Calculated properties

compound	symmetry	case	method	remark	result
adsorbate-free Ag(111)	-	surface Ag atom (bonded to 9 Ag, and to C of the adsorbate; 0.1 Å above the adsorbate-free surface's top heavy atom) beside the adsorbed product of the step ZnEt2 → ZnEt* + Et*, coverage = 0.87/nm2	r2SCAN on r2SCAN+rVV10 geometries	the product may have lower forms	net Bader charge of the silver atom in the ground state 0.06 e; Bader charge on core-ionised Ag, counting the hole's positive charge 0.49 e
m-ZrO2	-	Ag-on-Zr substitution, charge +1, atom: Ag with 6 O at 1.98 to 2.14 Å, part of the defect	DFT (r2SCAN)	metastable, as the same atoms form a lower defect; the ground state's spin is unsure	net Bader charge on Ag in the ground state 1.47 e
ZnS	F-43m	Ag_Zn at the (111) intrinsic stacking fault, defect charge of -1	DFT (r2SCAN)	-	Q_Bader(Ag), site nearest the fault plane 0.40 e; nearest-neighbor distance of Ag on the site nearest the fault plane 2.478 angstrom; QTAIM charge of Ag at a site remote from the fault 0.40 e; nearest-neighbor distance of Ag far from the fault 2.49 angstrom
interstitial Ag in amorphous HfO2	-	charge: +1, configurational average over supercells	DFT (r2SCAN)	a learned potential made the glass	Bader charge on the silver (Ag) atom before migration 0.62 e; initial-state total magnetic moment for migration 0.0 μB; d_min(Ag–X), X = any atom, migration initial state 2.17 angstrom; distortion energy of the amorphous matrix in the initial state of migration 0.36 eV